compound, case, functional, remark, result
methylated amorphous SiO2 with 2.8 Si-CH3/nm² and 1.4 OH/nm² (model of SiOCH), "full inhibitor layer of chlorotrimethylsilane (bound by SiMe3Cl + H* → SiC3H9* + HCl), 1.45 nm² cell, 0.7 molecules per nm²", r2SCAN+rVV10, another form might fill its gaps; one patch of a glass that a learned potential made; the slab may have a lower form; this layer may not form, average length of the Si–O bonds anchoring the molecules to the surface 1.66 angstrom; mean charge of a molecule's largest adsorbed fragment from Bader analysis 0.87 e; dipole moment change per cell with respect to the uninhibited surface (positive end outward = positive) 0.18 e Å
amorphous Al2O3 with 7.2 OH per nm², "inhibitor layer of (diethylamino)trimethylsilane (bound by SiMe3(NEt2) + H* → SiC3H9* + C4H11N), 1.11 nm² cell, 0.9 molecules per nm²", r2SCAN+rVV10, one patch of a glass that a learned potential made; the slab has a lower form; this layer may not form, average length of the Si–O bonds anchoring the molecules to the surface 1.61 angstrom; mean charge of a molecule's largest adsorbed fragment from Bader analysis 0.83 e; dipole moment change per cell with respect to the uninhibited surface (positive end outward = positive) -0.07 e Å
amorphous HfO2 with 6.7 OH per nm², "inhibitor layer of trichloro(propyl)silane (bound by Si(nPr)Cl3 + H* → SiC3H7Cl2* + HCl), 1.19 nm² cell, 0.8 molecules per nm²", r2SCAN+rVV10, one patch of a glass that a learned potential made, average length of the Si–O bonds anchoring the molecules to the surface 1.59 angstrom; mean charge of a molecule's largest adsorbed fragment from Bader analysis 0.80 e; dipole moment change per cell with respect to the uninhibited surface (positive end outward = positive) -0.48 e Å
a-TiO2 slab with 4.1 surface OH per nm², "inhibitor layer of trimethoxy(propyl)silane (bound by Si(nPr)(OMe)3 + H* → SiC5H13O2* + CH4O), 1.46 nm² cell, 0.7 molecules per nm²", r2SCAN+rVV10, one patch of a glass that a learned potential made; sensitive to the site, average length of the Si–O bonds anchoring the molecules to the surface 1.61 angstrom; average length of the O–Ti bonds anchoring the molecules to the surface 2.23 angstrom; mean charge of a molecule's largest adsorbed fragment from Bader analysis 0.90 e; dipole moment change per cell with respect to the uninhibited surface (positive end outward = positive) 0.38 e Å